Simulation summary

hydroxylated α-Al<sub>2</sub>O<sub>3</sub>(0001) slab bearing 15.3 bridging OH per square nanometer of surface, band of the Hf-O stretch of OH bonded to Hf (mixed with the motion of the slab's own bonds; 3 modes per cell) at the reacting site before the step O-H* + O-Hf(OH)3* → (O)2Hf(OH)2* + H2O (earlier: HfCl4 binds at O-H and loses Cl as HCl, then H2O replaces the grafted group's Cl with OH, releasing HCl (three times)), 1.4 nm² cell; DFT-PBEsol; ⟨d⟩ of the stretching bonds 2.000 angstrom
Ir(MeCp)(chd) adsorbed on Ir(100), chd: 1,3-cyclohexadiene; r²SCAN+rVV10//rev-vdW-DF2 (remark: the same calculation in rev-vdW-DF2 missed its lab check on binding energies; an adsorbate's ring lies on the surface, and has nearly left its metal); ΔG<sub>ads</sub> (harmonic approximation, 200 °C, 10 Pa) -3.68 eV; ΔG<sub>ads</sub> (harmonic approximation, 300 °C, 10 Pa) -3.36 eV; ΔG<sub>ads</sub> (harmonic approximation, 400 °C, 10 Pa) -3.04 eV
SiHI<sub>2</sub>(ads) on CoSi<sub>2</sub>(111) (Si-term., 6.3 CH<sub>2</sub>CHCH<sub>2</sub>/nm² preadsorbed), 1.12 nm² cell; rev-vdW-DF2 (remark: the surface itself rearranges; only a state on top of the layer, and a chemisorbed one may have been missed; the search may have missed a lower arrangement of the layer); longest intra-adsorbate I-Si bond length 2.52 angstrom; intramolecular Si–H bond length of the adsorbed species 1.51 angstrom
single Hf atom adsorbed at an A-type, square-microfaceted step of Cu(111); transition-state theory on r²SCAN+rVV10 (remark: this method missed its lab check on barriers; the adatom is metastable, as it's lower once it enters or rearranges the surface); Γ<sub>edge</sub> per path for hops along the step foot at 25 °C 1.3e+08 s⁻¹; Γ<sub>edge</sub> per path for hops along the step foot at 100 °C 8.7e+08 s⁻¹; Γ<sub>edge</sub> per path for hops along the step foot at 250 °C 7.8e+09 s⁻¹; Γ<sub>edge</sub> per path for hops along the step foot at 400 °C 2.7e+10 s⁻¹
Mo<sub>3</sub>Si [Pm-3n, cubic], Na interstitial migration; DFT-r2SCAN (remark: not checked against measurements); 3D migration barrier 0.55 eV; solution energy at the highest saddle point, relative to bulk Na 10.17 eV
one Y atom on free-standing monolayer 1T-PtS2 with two S vacancies, one in each face and as close as they can be; HSE06+rVV10 on r²SCAN+rVV10 geometries (remark: not checked against measurements; the empty opening is metastable; a trap on the path costs more to leave; leaving the opening costs more); trans-sheet penetration energy barrier measured from the as-landed position 1.45 eV
COOH* → CO* + OH* on aluminum-terminated D0₂₃-phase ZrAl<sub>3</sub>(110); harmonic transition-state theory on rev-vdW-DF2 (remark: this method missed its lab check on barriers); log10 of the rate constant of the forward reaction in s⁻¹ at 200 °C 4.7; log10 of the rate constant of the forward reaction in s⁻¹ at 300 °C 6.2; log10 of the rate constant of the forward reaction in s⁻¹ at 400 °C 7.2; log10 of the backward rate constant in site⁻¹ s⁻¹ at 300 °C and unit coverages -2.4
β-Si3N4(0001) with 6.0 NH2 and 6.0 NH per nm², reaction N-H* + Nb(OEt)5 → N-Nb(OEt)4* + EtOH (first ligand exchange), 1.50 nm² cell; rev-vdW-DF2//r²SCAN+rVV10 (remark: not checked against measurements); energy of adsorption of the unreacted species (exothermic taken as negative) -1.13 eV; overall reaction energy ΔE (isolated reactants → isolated products) -0.01 eV; overall reaction energy at the most favourable site found (isolated reactants → isolated products) -0.10 eV; ΔE (separated reactants → adsorbed products, before desorption) -0.47 eV; E<sub>des</sub> of the gas-phase product 0.47 eV
alpha-GaN, Au<sub>Ga</sub>, charge +1, spin 3/2, about C3v symmetry, nucleus: Ga with 4 N at 1.93 to 1.96 Å, 3.25 Å from the atom with the most spin, mean of 3 alike; r²SCAN on HSE06 geometries; ⁶⁹Ga quadrupole coupling constant 12.2 MHz; spin-up minus spin-down electron count in the atom's Voronoi cell 0.002 electrons
GaP(110) (clean surface), etch step *PH2 + *PH → *P + PH3(g) (PH3 forming from PH2 and a neighbouring PH; once the site has reacted with 3 HF), 1.25 nm² cell; rev-vdW-DF2//r²SCAN+rVV10 (remark: not checked against measurements; the initial surface may have a lower form; the product's form varies between like surfaces); ΔE<sub>r</sub> (final state: separated products) 1.64 eV; ΔE to the adsorbed products, before desorption 0.41 eV
pristine monoclinic HfO<sub>2</sub>(001), Cl atom (bonded to Si, and to 2 Hf of the surface; one of 2 alike) of intact adsorbed Si2Cl6, coverage 0.95 per nm²; HSE06 ΔSCF on r²SCAN+rVV10 geometries (remark: not checked against measurements; the surface is metastable, as it has a lower form; at best metastable, as a reacted form is lower); chemical shift ΔE<sub>b</sub> of the chlorine 2p3/2 binding energy relative to chlorine bonded to silicon in Si<sub>2</sub>Cl<sub>6</sub> vapour -1.73 eV
amorphous 3:1:1 indium-gallium-zinc oxide, Zn atom (neighbours O at 1.97, 2.00 and 2.01 Å; H at 1.67 Å; nearest metal Zn at 3.29 Å; 1.67 Å from the defect) at an O vacancy holding two H (charge 0; as two H on metals; the missing O was bonded to 3 In and 1 Zn; nearest metals In at 2.1 Å, In at 2.1 Å, Zn at 2.3 Å, In at 2.5 Å and Zn at 2.9 Å); LAK on r²SCAN geometries (remark: such values missed their lab check; a learned potential made the glass); ⁶⁷Zn NMR quadrupolar coupling parameter C_Q -9.7 MHz; quadrupolar asymmetry parameter η<sub>Q</sub> 0.84